transition-state theory on ωB97M-V//r²SCAN+rVV10 run on methylated a-SiO2 slab modeling SiOCH, bearing 2.8 Si-CH3 groups and 1.4 OH groups per nm², reaction O-H* + Ru(tmm)(CO)3 → O-Ru(CO)3(tmm·H)* (Ru(tmm)(CO)3 = tricarbonyl(trimethylenemethane)ruthenium) at a full inhibitor layer of 1,3-dimethylimidazol-2-ylidene (bound by IMe + H* → C5H9N2*; 0.7 per nm²), 1.45 nm² supercell, gas pressure 10 Pa (remark: not checked against measurements; from a constrained structure, not a true saddle; one patch of a glass that a learned potential made; the slab may have a lower form; the true top may be higher; with estimated vibrations) finished: Arrhenius Ea of the reaction from the adsorbed state at 250 °C = 1.18 eV, log10 of the forward rate constant from the adsorbed state (s⁻¹) at 250 °C = 1.7, common logarithm of the rate coefficient for the reverse process (per second) at 250 °C = 2.1, log10 of the forward turnover frequency in s⁻¹ at 250 °C, neglecting the reverse reaction = -7.1